DFT results

The reaction [C5H4N]* + HfCp2Me2 → Me* + [C5H4N]Hf(C5H5)2Me* (HfCp2Me2 = bis(cyclopentadienyl)dimethylhafnium) at a full inhibitor layer of pyridine (bound by pyridine → C5H4N* + ½ H2; 4.7 per nm²), less one molecule per cell, on clean (111) surface of copper (1.48 nm² cell, gas at 10 Pa) was studied in transition-state theory on optB88-vdW//r2SCAN+rVV10 (remark: not checked against measurements; an unconfirmed saddle; the product can fall back, so it assumes a further step that takes 1 s; with estimated vibrations), where its log10 of the net rate per site in s⁻¹, ignoring competing reactions (150 °C) equals -25.2, its log10 of the net rate per site in s⁻¹, ignoring competing reactions (250 °C) equals -23.2 and its log10 of the net rate per site in s⁻¹, ignoring competing reactions (350 °C) equals -21.7. Within transition-state theory on rev-vdW-DF2//r2SCAN+rVV10, the reaction [C6H5N]H* + Mo(NMe2)4 → [C6H5N]Mo(NMe2)3* + HNMe2 (Mo(NMe2)4 = tetrakis(dimethylamido)molybdenum) at a full inhibitor layer of aniline (bound by aniline → C6H6N* + ½ H2; 2.7 per nm²) on clean (110) surface of tungsten (1.48 nm² cell, gas at 10 Pa) (remark: not checked against measurements; with estimated vibrations) is found to have a log10 of the rate constant of the reaction from the adsorbed state in s⁻¹ (250 °C) of -4.4. Within optB88-vdW//r2SCAN+rVV10, MoCl5 adsorbed on a full inhibitor layer of (dimethylamino)trimethylsilane (bound by SiMe3(NMe2) → SiC5H14N* + ½ H2; 1.9 per nm²), less one molecule per cell, on clean (111) surface of iridium (1.59 nm² cell) (remark: not checked against measurements) is found to have a molecular adsorption energy (negative if bound) of -3.67 eV. Within rev-vdW-DF2//r2SCAN+rVV10, the reaction Si-H* + GeCl4 → Si-GeCl3* + HCl on H-passivated Si(110) with a single H bonded to every outermost Si atom (1.25 nm² cell) (remark: not checked against measurements) is found to have a reaction energy (from the separated reactants to the adsorbed products) of -0.29 eV, a reaction energy (from the separated reactants to the separated products) of -0.05 eV and a desorption energy of the gaseous product of 0.24 eV.